Computed values

We ran r²SCAN on Cs3Mg2F7 [I4/mmm] and found that its highest Γ-point phonon frequency without LO–TO splitting is 485 cm^-1, its ν (strongest Raman line) is 79 cm^-1, its dS/dΩ of the strongest Raman line with ω > 50 cm⁻¹ is 5.1 10⁻⁹ per cm and steradian, its total Raman dS/dΩ (non-LO modes with ω > 50 cm⁻¹) is 6.6 10⁻⁹ per cm and steradian and its fraction of the total integrated Raman intensity in the strongest peak is 77 %.